According to r2SCAN meta-GGA, Mg2AuAlTe4 (I-42m) has a m_e* of 0.15 m_e.

According to SCAN+rVV10, Ba2Nb2O7 (C2/m, monoclinic) has a m_e* of 0.56 m_e.

At the HSE06 hybrid DFT level, In4AlAs3Sb2 (Imm2, orthorhombic) shows a m_e* of 0.04 m_e.

According to DFT-LDA, MgHgZn2Se4 (R3m, rhombohedral) (remark: doubtful: the gap is so narrow that the bands may be inverted) has a m_e* of 0.05 m_e.

At the optB88-vdW level, BaSr2CaSe3S (Pm, monoclinic) (remark: doubtful) shows a m_e* of 0.39 m_e.

At the r2SCAN meta-GGA level, K2ThPbSeS3 (Pm, monoclinic) shows a m_e* of 0.88 m_e.

At the DFT (PBEsol) level, Al7P3AsSb3 (R3m, rhombohedral) (remark: doubtful: the gap is so narrow that the bands may be inverted) shows a m_e* of 0.37 m_e.

According to DFT (PBEsol), K2HgTe (Fm-3m, cubic) has a m_e* of 0.32 m_e.

At the r2SCAN+rVV10 level, FrPtH (Cmcm, orthorhombic) shows a m_e* of 0.40 m_e.

According to DFT (PBEsol), B4P2AsSb (P-4m2, tetragonal) has a m_e* of 0.30 m_e.

According to r2SCAN meta-GGA, LiCd2InTe2Se2 (Fmm2, orthorhombic) has a m_e* of 0.16 m_e.

At the DFT (PBEsol) level, Ba3MgCd2O6 (C2, monoclinic) shows a m_e* of 0.43 m_e.

According to r2SCAN meta-GGA, La3O4I (P4/mmm, tetragonal) has a m_e* of 1.69 m_e.

According to DFT (PBEsol), LaY4LiS8 (I-4) has a m_e* of 0.53 m_e.

At the mBJ level, Ra3SrSe4 (Cmmm, orthorhombic) (remark: doubtful) shows a m_e* of 0.50 m_e.

According to TASK, GeSb2Se4 (R-3m, rhombohedral) has a m_e* of 0.19 m_e.

At the DFT (PBEsol) level, Cd6Se2TeS3 (P1, triclinic) shows a m_e* of 0.07 m_e.

At the DFT-LDA level, RbAlBr6 (P1, triclinic) (remark: doubtful) shows a m_e* of 1.77 m_e.

According to HSE06+D3(BJ), GeGaSbSe (P3m1, trigonal) has a m_e* of 0.10 m_e.

According to vdW-DF-cx, PbLaKSeTe2 (Cmcm, orthorhombic) has a m_e* of 1.43 m_e.

According to DFT (PBEsol), Sr2Ga2Al2Te5S3 (P1, triclinic) has a m_e* of 0.32 m_e.

According to r2SCAN meta-GGA, CaMgAsH (P4/nmm) has a m_e* of 0.39 m_e.

At the DFT (PBEsol) level, CaYAuTe3 (Cmcm, orthorhombic) shows a m_e* of 0.42 m_e.

According to HSE06 hybrid DFT, KYRuH6 (F-43m, cubic) has a m_e* of 0.77 m_e.